crystal, symmetry, system, functional, result
ordered In0.125Al0.875N, "Cm, #8", "point defect Au_{In}, an ordered alloy", HSE06, "distance from the Au atom to its nearest neighbour, N (charge +1) 2.09 Å; displacement of the Au atom from the lattice site (charge +1) 0.02 Å; distance from the Au atom to its nearest neighbour, N (charge 0) 2.09 Å; displacement of the Au atom from the lattice site (charge 0) 0.14 Å; distance from the Au atom to its nearest neighbour, N (charge -1) 2.16 Å; displacement of the Au atom from the lattice site (charge -1) 0.15 Å"
Al7BN8, Cm, "Au on B's site, an ordered alloy", HSE06, "distance from the Au atom to its nearest neighbour, N (charge -2) 2.23 Å; displacement of the Au atom from the lattice site (charge -2) 0.14 Å"